Ba2MgAu3In4 (#115) was studied in r2SCAN, where its 5p orbital population per Ba atom (occupied states) equals 6.0, its E_F-referenced center of mass of the occupied Ba 5p partial DOS equals -13.68 eV, its 5d orbital population per Au atom (occupied states) equals 9.7, its E_F-referenced center of mass of the occupied Au 5d partial DOS equals -4.60 eV, its 5s orbital population per In atom (occupied states) equals 1.5 and its E_F-referenced center of mass of the occupied In 5s partial DOS equals -5.35 eV.

Within r2SCAN, CaLa2MgFe (#123) is found to have a 5d orbital population per La atom (occupied states) of 2.7, an E_F-referenced center of mass of the occupied La 5d partial DOS of -1.39 eV, a 4f orbital population per La atom (occupied states) of 0.2, an E_F-referenced center of mass of the occupied La 4f partial DOS of -1.02 eV, a 3d orbital population per Fe atom (occupied states) of 7.0 and an E_F-referenced center of mass of the occupied Fe 3d partial DOS of -1.80 eV.

Within r2SCAN, Sr3Zn3Ga8 (C2/m) is found to have a 3d orbital population per Zn atom (occupied states) of 10, an E_F-referenced center of mass of the occupied Zn 3d partial DOS of -7.48 eV, a 4s orbital population per Ga atom (occupied states) of 1.3, an E_F-referenced center of mass of the occupied Ga 4s partial DOS of -6.06 eV, a 4p orbital population per Ga atom (occupied states) of 2.5 and an E_F-referenced center of mass of the occupied Ga 4p partial DOS of -2.86 eV.

AgAl2O2(PO4) (#15) was studied in r2SCAN, where its 4d orbital population per Ag atom (occupied states) equals 9.9, its mean energy of the filled silver 4d states measured from the valence band edge equals -1.17 eV, its 3p orbital population per Al atom (occupied states) equals 0.7, its mean energy of the filled aluminum 3p states measured from the valence band edge equals -4.71 eV, its 3p orbital population per P atom (occupied states) equals 1.1 and its mean energy of the filled phosphorus 3p states measured from the valence band edge equals -6.51 eV.

Zr2TiAgO (P4/mmm) was studied in r2SCAN, where its 4d orbital population per Zr atom (occupied states) equals 3.1, its E_F-referenced center of mass of the occupied Zr 4d partial DOS equals -1.95 eV, its 3d orbital population per Ti atom (occupied states) equals 2.8, its E_F-referenced center of mass of the occupied Ti 3d partial DOS equals -1.49 eV, its 4d orbital population per Ag atom (occupied states) equals 9.7 and its E_F-referenced center of mass of the occupied Ag 4d partial DOS equals -5.19 eV.

C5H5Cl2CuNO (#14) was studied in r2SCAN+rVV10, where its 2p orbital population per C atom (occupied states) equals 2.9, its mean energy of the filled carbon 2p states measured from the valence band edge equals -5.27 eV, its 2p orbital population per O atom (occupied states) equals 4.6, its mean energy of the filled oxygen 2p states measured from the valence band edge equals -4.24 eV, its 3p orbital population per Cl atom (occupied states) equals 5.6 and its mean energy of the filled chlorine 3p states measured from the valence band edge equals -1.71 eV.

Within r2SCAN+rVV10, C24H30Cl4N4O2 (#2) is found to have a 2p orbital population per N atom (occupied states) of 3.4, a mean energy of the filled nitrogen 2p states measured from the valence band edge of -7.19 eV, a 3p orbital population per Cl atom (occupied states) of 5.7 and a mean energy of the filled chlorine 3p states measured from the valence band edge of -0.88 eV.

Within r2SCAN, Eu2(CN2)F2 (#164) is found to have a 2p orbital population per N atom (occupied states) of 3.9, a mean energy of the filled nitrogen 2p states measured from the valence band edge of -6.10 eV, a 2p orbital population per F atom (occupied states) of 5.5 and a mean energy of the filled fluorine 2p states measured from the valence band edge of -7.77 eV.

Ca2Ag2In (#127) was studied in r2SCAN, where its 4d orbital population per Ag atom (occupied states) equals 9.9, its E_F-referenced center of mass of the occupied Ag 4d partial DOS equals -5.18 eV, its 5s orbital population per In atom (occupied states) equals 1.6, its E_F-referenced center of mass of the occupied In 5s partial DOS equals -5.22 eV, its 5p orbital population per In atom (occupied states) equals 3.0 and its E_F-referenced center of mass of the occupied In 5p partial DOS equals -1.66 eV.

Within r2SCAN+rVV10, KGaZrBr6 (#163) is found to have a 3p orbital population per K atom (occupied states) of 6.0, a mean energy of the filled potassium 3p states measured from the valence band edge of -12.84 eV, a 4s orbital population per Ga atom (occupied states) of 1.9, a mean energy of the filled gallium 4s states measured from the valence band edge of -2.72 eV, a 4p orbital population per Ga atom (occupied states) of 1.0 and a 4d orbital population per Zr atom (occupied states) of 2.5.

Co2ZrIn (#225) was studied in r2SCAN, where its 5p orbital population per In atom (occupied states) equals 2.7 and its E_F-referenced center of mass of the occupied In 5p partial DOS equals -3.19 eV.

Ca3In2Si4 (#12) was studied in r2SCAN, where its 5s orbital population per In atom (occupied states) equals 1.1, its E_F-referenced center of mass of the occupied In 5s partial DOS equals -6.52 eV, its 5p orbital population per In atom (occupied states) equals 2.2, its E_F-referenced center of mass of the occupied In 5p partial DOS equals -4.14 eV, its 3p orbital population per Si atom (occupied states) equals 3.4 and its E_F-referenced center of mass of the occupied Si 3p partial DOS equals -2.81 eV.

Ti3Rh2 (P4/mmm) was studied in r2SCAN, where its 3d orbital population per Ti atom (occupied states) equals 2.8, its E_F-referenced center of mass of the occupied Ti 3d partial DOS equals -2.10 eV, its 4d orbital population per Rh atom (occupied states) equals 8.3 and its E_F-referenced center of mass of the occupied Rh 4d partial DOS equals -3.61 eV.

Within r2SCAN+U, SrPuO3 (#62) is found to have a 6d orbital population per Pu atom (occupied states) of 1.5, a mean energy of the filled plutonium 6d states measured from the valence band edge of -3.76 eV, a 5f orbital population per Pu atom (occupied states) of 4.8, a mean energy of the filled plutonium 5f states measured from the valence band edge of -1.55 eV, a 2p orbital population per O atom (occupied states) of 4.9 and a mean energy of the filled oxygen 2p states measured from the valence band edge of -2.97 eV.

InRhIrO6 (#163) was studied in r2SCAN, where its 5s orbital population per In atom (occupied states) equals 0.5, its E_F-referenced center of mass of the occupied In 5s partial DOS equals -6.18 eV, its 5p orbital population per In atom (occupied states) equals 0.7, its E_F-referenced center of mass of the occupied In 5p partial DOS equals -5.06 eV, its 4d orbital population per Rh atom (occupied states) equals 7.0 and its E_F-referenced center of mass of the occupied Rh 4d partial DOS equals -3.05 eV.

Zn3(PO4)2·4H2O (#2) was studied in r2SCAN, where its 3d orbital population per Zn atom (occupied states) equals 9.9, its mean energy of the filled zinc 3d states measured from the valence band edge equals -3.83 eV, its 1s orbital population per H atom (occupied states) equals 0.4, its mean energy of the filled hydrogen 1s states measured from the valence band edge equals -7.09 eV, its 3p orbital population per P atom (occupied states) equals 1.0 and its mean energy of the filled phosphorus 3p states measured from the valence band edge equals -4.96 eV.